Simulation summary

Calculations on a (110)-oriented surface of Ni₂LiSi [Fm3̄m] (7.7 Å thick) with PBEsol yield an E_vac − EF of 4.12 eV.
With M08-SO, we obtain for cubic TiS2 [Fd-3m] (remark: doubtful) a theoretical maximum bandgap in the neighbourhood of the Fermi energy of 2.498 eV and a theoretical HOMO-LUMO energy gap ΔEHL of 2.498 eV. When TiS2 (C6 (CdI2 type), P-3m1) is measured, the optical gap is 0.7 eV (298 K, near-stoichiometric, slightly Ti-rich).
With DD-r2SCANH, we obtain for a neutral Sn-site vacancy in Sn₂RbCsO₃ [R3̄m] (supercell of 28 atoms) (remark: doubtful: a hybrid seldom loses a moment, so this one has probably kept a false state from its start) a theoretical maximum bandgap in the neighbourhood of the Fermi energy of 2.486 eV, a total spin magnetic moment of the cell of 0.000 Bohr magnetons and a max. atomic spin moment ms of 0.000 Bohr magnetons.
Calculations on wurtzite-derived BeSiN₂ with BLYP yield a theoretical maximum bandgap in the neighbourhood of the Fermi energy of 5.513 eV and a theoretical HOMO-LUMO energy gap ΔEHL of 5.513 eV.